Simulation summary

With MGGAC, we obtain for ZrIrPtZn intermetallic in I-4m2 a mean density of states in a window of roughly ±0.2 eV centred on EF of 0.300 states/eV per atom and a ⟨vF⟩ of 7.578 10⁵ m/s.
With LDA, we obtain for a (100)-oriented film of niobium nickel arsenide (NbNiAs) (ca. 9 Å thick, outermost arsenic exchanged for antimony) a mean density of states in a window of roughly ±0.2 eV centred on EF of 0.689 states/eV per atom.
Calculations on erbium silver telluride (ErAgTe2) in P-42_1m with r2SCAN yield a mean density of states in a window of roughly ±0.2 eV centred on EF of 1.059 states/eV per atom, a spin polarisation in the vicinity of the Fermi level of -96.59 % and a maximum atom-resolved spin moment of 2.894 Bohr magnetons.
Calculations on a (001) slab of iridium indium oxide (IrIn2O6) in Pnnm (t_film = 8.7 Å) with r²SCAN+D3(BJ) yield a mean density of states in a window of roughly ±0.2 eV centred on EF of 0.495 states/eV per atom.
With PBEsol, we obtain for a (100) slab of Mg3ZnIn intermetallic in C2/m (t_film = 10.0 Å) a mean density of states in a window of roughly ±0.2 eV centred on EF of 0.381 states/eV per atom.
With PBEsol, we obtain for the Au2SbTe(11-20) surface in R-3m (t_film = 4.0 Å) (remark: doubtful) a mean density of states in a window of roughly ±0.2 eV centred on EF of 0.460 states/eV per atom.
With PBEsol, we obtain for a (101) slab of titanium aluminum antimonide (Ti5AlSb2) in I4/mcm (t_film = 6.9 Å) a mean density of states in a window of roughly ±0.2 eV centred on EF of 1.342 states/eV per atom.
Calculations on a (110) slab of Nb2MoNi intermetallic in P4/mmm (t_film = 9.1 Å) with r2SCAN (remark: doubtful) yield a mean density of states in a window of roughly ±0.2 eV centred on EF of 0.850 states/eV per atom.
Calculations on a (001) slab of NbNi2 intermetallic in I4/mmm (t_film = 11.7 Å) with HSEsol yield a mean density of states in a window of roughly ±0.2 eV centred on EF of 0.393 states/eV per atom.
Calculations on a (001) slab of hafnium cobalt germanide (HfCo4Ge6) in I-42m (t_film = 12.8 Å) with PBEsol yield a mean density of states in a window of roughly ±0.2 eV centred on EF of 0.438 states/eV per atom.
Calculations on the La5As4S(110) surface in I4/mmm (t_film = 6.1 Å) with r2SCAN yield a mean density of states in a window of roughly ±0.2 eV centred on EF of 0.318 states/eV per atom.
Calculations on a two-dimensional (2D) nanosheet of SnZrS2Se2 in C2/m (3 ML) with rVV10 yield a mean density of states in a window of roughly ±0.2 eV centred on EF of 0.223 states/eV per atom.
With PBEsol, we obtain for the YCaTeSe(11-20) surface in R3m (t_film = 4.2 Å) a mean density of states in a window of roughly ±0.2 eV centred on EF of 0.869 states/eV per atom.
Calculations on the (100) surface of TiNbCN in C2/m (8.7 Å film) with r2SCAN yield a mean density of states in a window of roughly ±0.2 eV centred on EF of 0.399 states/eV per atom.
Calculations on a (001) slab of barium iridium phosphide (BaIrP) in Cmce (t_film = 11.5 Å) with r2SCAN yield a mean density of states in a window of roughly ±0.2 eV centred on EF of 0.789 states/eV per atom.
Calculations on a (100) slab of barium gold silicide (BaAu3Si) in I4mm (t_film = 4.7 Å) with r2SCAN yield a mean density of states in a window of roughly ±0.2 eV centred on EF of 0.591 states/eV per atom.
With r2SCAN, we obtain for a (10-10) slab of scandium rhodium aluminum silicide (Sc3RhAl3Si2) in P-62m (t_film = 17.1 Å) a mean density of states in a window of roughly ±0.2 eV centred on EF of 0.342 states/eV per atom.
With r²SCAN+SOC, we obtain for a (11-20) slab of LaYBi2 intermetallic in R-3m (t_film = 6.8 Å) a mean density of states in a window of roughly ±0.2 eV centred on EF of 0.550 states/eV per atom.
With GAM, we obtain for a (0001) slab of Rh3Ga2Al2 intermetallic in R-3m (t_film = 6.7 Å) a mean density of states in a window of roughly ±0.2 eV centred on EF of 0.553 states/eV per atom.
With r2SCAN, we obtain for a (001) slab of MgScZr intermetallic in P4/nmm (t_film = 13.4 Å) a mean density of states in a window of roughly ±0.2 eV centred on EF of 1.191 states/eV per atom.
Calculations on a (110) slab of AuCu2 intermetallic in I4/mmm (t_film = 4.3 Å) with r2SCAN yield a mean density of states in a window of roughly ±0.2 eV centred on EF of 0.330 states/eV per atom.
Calculations on a (110) slab of tantalum niobium tungsten carbide (Ta2NbWC4) in P4mm (t_film = 11.1 Å) with r2SCAN yield a mean density of states in a window of roughly ±0.2 eV centred on EF of 0.394 states/eV per atom.
Calculations on a (110) slab of MgZr3Ti2 intermetallic in P4/mmm (t_film = 8.5 Å) with HSE06 yield a mean density of states in a window of roughly ±0.2 eV centred on EF of 0.995 states/eV per atom.
Calculations on the (001) surface of LaIr4B4 in P42/n (5.9 Å film) with PBEsol yield a mean density of states in a window of roughly ±0.2 eV centred on EF of 0.464 states/eV per atom.
Calculations on a (101) slab of Mg5Y intermetallic in P4/mmm (t_film = 16.7 Å) with r2SCAN (remark: doubtful) yield a mean density of states in a window of roughly ±0.2 eV centred on EF of 0.670 states/eV per atom.
Calculations on AuAg3 intermetallic in Cmcm with TM yield a mean density of states in a window of roughly ±0.2 eV centred on EF of 0.308 states/eV per atom.
Calculations on a (001)-oriented film of zirconium titanium silicide (ZrTiSi) (approximately 7 Å thick, indexed in the ordered unit cell, with V on the outermost Zr sites) with MS-PBEl (remark: doubtful) yield a mean density of states in a window of roughly ±0.2 eV centred on EF of 0.701 states/eV per atom, a spin polarisation in the vicinity of the Fermi level of -13.59 % and a maximum atom-resolved spin moment of 1.331 Bohr magnetons.
Calculations on a (001) slab of scandium hafnium nitride (Sc3Hf2N4) in C2/m (t_film = 13.4 Å) with HISS yield a mean density of states in a window of roughly ±0.2 eV centred on EF of 0.348 states/eV per atom.
Calculations on a (11-20)-oriented film of ScAuIn intermetallic (ca. 9 Å thick, outermost indium exchanged for gallium) with HSE06 yield a mean density of states in a window of roughly ±0.2 eV centred on EF of 0.666 states/eV per atom.
With r²SCAN-L, we obtain for a (100) slab of BaPtGa3 intermetallic in I4mm (t_film = 13.4 Å) a mean density of states in a window of roughly ±0.2 eV centred on EF of 0.590 states/eV per atom.
With GAM, we obtain for the (100) surface of Au2Ag3Zn6 in C2/m (6.2 Å film) (remark: doubtful) a mean density of states in a window of roughly ±0.2 eV centred on EF of 0.262 states/eV per atom.
With LDA, we obtain for a (110) slab of Pd3CuGa2 intermetallic in P4/mmm (t_film = 6.6 Å) (remark: doubtful) a mean density of states in a window of roughly ±0.2 eV centred on EF of 0.262 states/eV per atom.